Calculated properties

WTaGeSi$_3$ in P4mm, No. 99, Nb substitutional on W ($\mathrm{Nb_{W}}$), 1 out of 4 by WC (remark: doubtful: it includes the strain energy of another functional's geometry) -> substitution energy E$_{sub}$ -0.7 eV
IrTiP in P$\bar{6}$2m, No. 189, (10$\bar{1}$0) facet, 16.1 Å thin film by r2SCAN -> surface energy per unit area 2.3 J/m^2
Sr2PdNi3Ge4 in C222, Al substituting for Ge (site 1 of 3), 1 in 12 by rev-vdW-DF2 (remark: doubtful: it includes the strain energy of another functional's geometry) -> substitution energy E$_{sub}$ 0.0 eV
Fe2NiGa in I4/mmm, Hg substituting for Ga, 1 in 9 by PBEsol -> density of states within about 0.4 eV of the Fermi energy 0.873 states/eV per atom, spin polarization P close to the Fermi level -26.91 %, cell spin magnetic moment 41.87 Bohr magnetons, largest atomic spin magnetic moment 2.269 Bohr magnetons
ordered Al$_{0.5}$Ga$_{0.5}$P$_{0.75}$Sb$_{0.25}$ in Cm, No. 8 by PBEsol -> average volume per atom 22 Å3/atom
NbV$_2$TiO$_8$ in Pm, No. 6, S substitutional on O ($\mathrm{S_{O}}$) (site 4 of 8), 1 out of 16 by PBEsol -> density of states within about 0.4 eV of the Fermi energy 0.306 states/eV per atom, spin polarization P close to the Fermi level 43.39 %, cell spin magnetic moment 4.025 Bohr magnetons, largest atomic spin magnetic moment 0.879 Bohr magnetons
ZnAgPO$_4$ in I$\bar{4}$, No. 82 by SevenNet-l3i5 (machine-learned potential) -> G$_H$ 17.34 GPa, Hill Young's modulus E$_H$ 48.09 GPa, elastic tensor component C$_{11}$ 97.15 GPa, elastic tensor component C$_{12}$ 55.19 GPa, elastic tensor component C$_{13}$ 63.50 GPa, elastic tensor component C$_{33}$ 80.86 GPa
Sn$_2$PbBaO$_6$ in Pmm2, No. 25, La substitutional on Ba ($\mathrm{La_{Ba}}$), 1 out of 4 by LDA (remark: doubtful: it includes the strain energy of another functional's geometry) -> substitution energy E$_{sub}$ -0.9 eV
Cr$_3$Sr$_4$O$_{10}$ in I4/mmm, No. 139, N substitutional on O ($\mathrm{N_{O}}$) (site 2 of 4), x_N = 5% by r2SCAN+rVV10 (remark: not the ground state) -> density of states within about 0.4 eV of the Fermi energy 0.348 states/eV per atom, spin polarization P close to the Fermi level 99.94 %, cell spin magnetic moment 11 Bohr magnetons, largest atomic spin magnetic moment 1.932 Bohr magnetons
Pd4Si in Fdd2 by TM -> density of states within about 0.4 eV of the Fermi energy 0.488 states/eV per atom
ordered Cs$_{0.5}$K$_{0.5}$MgSb$_{0.25}$As$_{0.75}$ in I4mm, No. 107 by PBEsol (remark: doubtful) -> static dielectric constant 13
Sc3Se2S in Immm, (100) surface, 9.4 Å film by PBEsol -> work function Φ 3.2 eV